Computed values

1. baddeleyite (ZrO2), defect pair of Sr on the Zr site and Ta on the Zr site (SrZr–TaZr), charge 0, spin 1/2, about C1 symmetry, nucleus: Zr with 7 O at 1.98 to 2.47 Å, 2.1 Å from the atom with the most spin: HSE06 (remark: this charge is never the stable one; the isotropic part lacks core polarization) axial ⁹¹Zr hyperfine coupling b (A∥ = a + 2b) -0.93 MHz
2. HfZrO4 [Pc], Sr on Hf's site next to Sr on Hf's site, polar orthorhombic phase, Hf and Zr in alternate (001) planes, charge -1, spin 1/2, about C1 symmetry, nucleus: Zr with 7 O at 2.02 to 2.29 Å, 3.99 Å from the atom with the most spin: r²SCAN on HSE06 geometries (remark: this charge is never the stable one; the isotropic part lacks core polarization; in a test radical the isotropic part was over 25% off the all-electron value) axial ⁹¹Zr hyperfine coupling b (A∥ = a + 2b) -6.14 MHz